formula; symmetry; case; method; e²Qq/h of ¹¹⁵In [MHz]; net unpaired spin inside the atomic Voronoi polyhedron [electrons]
bixbyite In2O3; Ia-3; Tc on In's site, charge +2, spin 1, on the In site with 6 O at a mean 2.19 Å, about C2 symmetry, nucleus: In with 6 O at 2.10 to 2.37 Å, 3.41 Å from the atom with the most spin, mean of 2 alike; DD-PBE0 on HSE06 geometries; -82.2; 0.005